DFT results

We ran r²SCAN+rVV10 on CaZnPCl (space group P63mc, hexagonal) and found that its calculated band gap is 1.93 eV.